DFT results

## Ir_6 cluster on 1L-WSe2, lowest-lying isomer found, unreacted with the support
PBEsol results
remark: the same calculation in r2SCAN+rVV10 missed its lab check
binding energy per atom against isolated adatoms (positive if bound): 1.94 eV
energy to detach one atom as an isolated adatom: 2.86 eV
energy per atom relative to the bulk metal: 2.99 eV
binding energy per atom against free atoms (positive if bound): 5.39 eV
energy to split into adsorbed clusters of 3 and 3 atoms: 5.02 eV

## adsorbed Ir cluster of 3 atoms on alpha-cristobalite SiO2 (101) having 4.9 NH2 sites per nm², lowest-lying isomer found, unreacted with the support
r2SCAN+rVV10 results
remark: this method missed its lab check; may include a change of the surface itself; the surface is metastable, as it has a lower form
binding energy per atom against isolated adatoms (positive if bound): 0.90 eV
energy per atom relative to the bulk metal: 3.64 eV
binding energy per atom against free atoms (positive if bound): 3.94 eV

## 2-atom W cluster on a single sheet of h-BN, lowest-lying isomer found, unreacted with the support
HSE06+D3(BJ)//r2SCAN+rVV10 results
remark: the same calculation in r2SCAN+rVV10 missed its lab check; the flat form isn't level
binding energy per atom against isolated adatoms (positive if bound): 1.74 eV
energy to detach one atom as an isolated adatom: 3.47 eV
binding energy per atom against free atoms (positive if bound): 2.18 eV

## 4-atom Bi cluster on the bare α-Al2O3(0001) surface, lowest-lying isomer found, unreacted with the support
HSE06+D3(BJ)//r2SCAN+rVV10 results
remark: the same calculation in r2SCAN+rVV10 missed its lab check
binding energy per atom against isolated adatoms (positive if bound): 1.47 eV
binding energy per atom against free atoms (positive if bound): 2.52 eV
energy to split into adsorbed clusters of 2 and 2 atoms: 1.80 eV

## 6-atom Ir cluster on TiN(111), with a full layer of O in the places of the next N, and H on one O in three, lowest-lying isomer found, unreacted with the support
r2SCAN+rVV10 results
remark: this method missed its lab check; a larger cell may hold a lower, longer shape; rests on an intact structure that is metastable against reacting with the surface; an idealized termination
binding energy per atom against isolated adatoms (positive if bound): 3.19 eV
energy per atom relative to the bulk metal: 3.01 eV
binding energy per atom against free atoms (positive if bound): 4.56 eV
energy to split into adsorbed clusters of 4 and 2 atoms: 4.80 eV
energy to split into adsorbed clusters of 3 and 3 atoms: 4.86 eV

## Mg cluster with 3 atoms on Cu(111), lowest-lying isomer found, unreacted with the support
PBEsol results
remark: the same calculation in r2SCAN+rVV10 missed its lab check
binding energy per atom against isolated adatoms (positive if bound): -0.05 eV
energy to detach one atom as an isolated adatom: 0.02 eV
energy per atom relative to the bulk metal: -0.19 eV
binding energy per atom against free atoms (positive if bound): 1.90 eV

## a 2-atom Rh cluster on monolayer WS2, lowest form found, unreacted with the surface
HSE06+D3(BJ)//r2SCAN+rVV10 results
remark: the same calculation in r2SCAN+rVV10 missed its lab check
binding energy per atom against isolated adatoms (positive if bound): 0.25 eV
energy to detach one atom as an isolated adatom: 0.51 eV
binding energy per atom against free atoms (positive if bound): 2.72 eV

## Cu_2 on fully CH3-terminated Si(111) (one CH3 on each top Si atom), lowest-lying isomer found, unreacted with the support
PBEsol results
remark: the same calculation in r2SCAN+rVV10 missed its lab check; an atom lies within the surface; may include a change of the surface itself; includes the cost of raising sunken adatoms to the surface
binding energy per atom against isolated adatoms (positive if bound): -1.05 eV
energy to detach one atom as an isolated adatom: -2.09 eV

## Ag_3/β-Mo2N(001) (bare surface), lowest-lying isomer found, unreacted with the support
r2SCAN+rVV10 results
remark: this method missed its lab check; the slab's magnetism may be an artefact
binding energy per atom against isolated adatoms (positive if bound): -0.03 eV
energy per atom relative to the bulk metal: 0.37 eV
binding energy per atom against free atoms (positive if bound): 2.80 eV

## adsorbed iron cluster of 4 atoms on clean monoclinic HfO2(-111), lowest-lying isomer found, unreacted with the support
r2SCAN+rVV10 results
remark: this method missed its lab check; rests on an intact structure that is metastable against reacting with the surface
binding energy per atom against isolated adatoms (positive if bound): 0.96 eV
energy to detach one atom as an isolated adatom: 1.40 eV

## Ru_6 cluster on 1L-MoS2, lowest-lying isomer found, unreacted with the support
r2SCAN+rVV10 results
remark: this method missed its lab check; its magnetic state differs between methods
binding energy per atom against isolated adatoms (positive if bound): 1.30 eV
energy to detach one atom as an isolated adatom: 1.94 eV
energy per atom relative to the bulk metal: 2.53 eV
binding energy per atom against free atoms (positive if bound): 4.14 eV
energy to split into adsorbed clusters of 3 and 3 atoms: 2.84 eV

## 3-atom indium cluster on oxygen-covered Ru(0001) (1/4 monolayer, hcp hollows, 2×2), lowest-lying isomer found, unreacted with the support
r2SCAN+rVV10 results
remark: this method missed its lab check; the slab's magnetism may be an artefact
binding energy per atom against isolated adatoms (positive if bound): 0.11 eV
energy to detach one atom as an isolated adatom: 0.15 eV
binding energy per atom against free atoms (positive if bound): 3.24 eV

## Mg cluster with 3 atoms on W(110), lowest-lying isomer found, unreacted with the support
PBEsol results
remark: the same calculation in r2SCAN+rVV10 missed its lab check; a much lower form may have been missed
binding energy per atom against isolated adatoms (positive if bound): 0.05 eV
energy to detach one atom as an isolated adatom: 0.10 eV
energy per atom relative to the bulk metal: -0.61 eV
binding energy per atom against free atoms (positive if bound): 2.32 eV

## Cu_3 on clean Ta-terminated θ-TaN(0001), lowest-lying isomer found, unreacted with the support
PBEsol results
remark: the same calculation in r2SCAN+rVV10 missed its lab check
binding energy per atom against isolated adatoms (positive if bound): 0.16 eV
energy to detach one atom as an isolated adatom: 0.34 eV
energy per atom relative to the bulk metal: -0.17 eV
binding energy per atom against free atoms (positive if bound): 4.25 eV

## supported Ir_2 cluster on Mo(110) with a half-monolayer (2×1) adlayer of O in 3-fold hollows, energetically lowest form found, including reactive binding to the surface
RPBE results
remark: the same calculation in r2SCAN+rVV10 missed its lab check; it reacts with the surface, and a lower structure may well be missing
binding energy per atom against isolated adatoms (positive if bound): 0.60 eV
energy per atom relative to the bulk metal: 0.93 eV
binding energy per atom against free atoms (positive if bound): 5.59 eV

## supported Au_4 cluster on bare GaN(10-10), lowest-lying isomer found, unreacted with the support
rev-vdW-DF2 results
remark: the same calculation in r2SCAN+rVV10 missed its lab check; a larger cell may hold a lower, longer shape
binding energy per atom against isolated adatoms (positive if bound): 0.75 eV
energy to detach one atom as an isolated adatom: 1.15 eV
energy per atom relative to the bulk metal: 0.62 eV
binding energy per atom against free atoms (positive if bound): 2.75 eV
energy to split into adsorbed clusters of 2 and 2 atoms: 0.51 eV

## supported Co_2 cluster on bare InP(110), energetically lowest form found, including reactive binding to the surface
rev-vdW-DF2 results
remark: the same calculation in r2SCAN+rVV10 missed its lab check; an atom lies within the surface; it reacts with the surface, and a lower structure may well be missing
binding energy per atom against isolated adatoms (positive if bound): 1.15 eV
energy per atom relative to the bulk metal: 0.72 eV
binding energy per atom against free atoms (positive if bound): 4.45 eV